Formula	Space group	System	Functional	Remark	Energy to exchange two nearby atoms [eV]
Mg2HgZn2Se5	I-4m2	Hg and Zn on each other's sites, charge: 0	r²SCAN+rVV10	-	-0.04
pyrochlore lanthanum stannate	-	La_Sn + Sn_La antisite pair, charge: 0	r²SCAN	-	3.29
FeCoAl₁₂	#38	Co_Fe + Fe_Co antisite pair, charge: 0	r²SCAN	-	0.00
alpha-germanium nitride	-	Ge_N + N_Ge antisite pair, charge: 0	r²SCAN	ends as another defect, in which an exchanged atom lies far from the site that it was given	6.84
Nb₅S₈	#149	Nb_S + S_Nb antisite pair, charge: 0	r²SCAN+rVV10	-	4.63
Ni₂₁Ge₂B₆	#225	Ge_Ni + Ni_Ge antisite pair, charge: 0	r²SCAN	-	1.20
PbFCl-type lanthanum fluorosulfide	-	F_S + S_F antisite pair, charge: 0	r²SCAN	-	2.11
yttrium oxyfluoride (YOF)	#14	F_O + O_F antisite pair, charge: 0	r²SCAN	-	0.78
lead diselenide (PbSe₂)	#140	Pb_Se + Se_Pb antisite pair, charge: 0	r²SCAN+rVV10	-	2.08
CaMg2Ni9	R-3m	Ca and Mg on each other's sites, charge: 0	r²SCAN	-	0.56
Cu3Au-type MnPt₃	-	Mn_Pt + Pt_Mn antisite pair, charge: 0	r²SCAN	-	1.21
BaCu(CO₃)F₂	#57	Ba_Cu + Cu_Ba antisite pair, charge: 0	r²SCAN	ends as another defect, in which an exchanged atom lies far from the site that it was given	4.06
4H-barium ruthenate	#194	Ba_Ru + Ru_Ba antisite pair, charge: 0	r²SCAN	ends as another defect, in which an exchanged atom lies far from the site that it was given	6.64
Hf2ZrC3	P-3m1	Hf and Zr on each other's sites, charge: 0	r²SCAN	-	0.01
SrCu₂O₃	#65	Cu_Sr + Sr_Cu antisite pair, charge: 0	r²SCAN	ends as another defect, in which an exchanged atom lies far from the site that it was given	2.49
gallium monoxide (GaO)	#92	Ga_O + O_Ga antisite pair, charge: 0	r²SCAN	ends as another defect, in which an exchanged atom lies far from the site that it was given	4.54